Computed values

- KInO2 in P-3m1: DD-r²SCANH calculated minimum direct energy gap 4.977 eV
- AlNbO<sub>4</sub> (aluminum niobate) in #65: r²SCAN0 calculated minimum direct energy gap 4.129 eV
- Mg2CdZn3Te6 in P3m1: ωB97X calculated minimum direct energy gap 6.232 eV
- delafossite LaCuO<sub>2</sub>, +2% axial strain in the [11-20] direction: SCAN0 calculated minimum direct energy gap 4.806 eV, strain energy 2.598 meV atom⁻¹, σ (uniaxial, tension positive) 2.657 GPa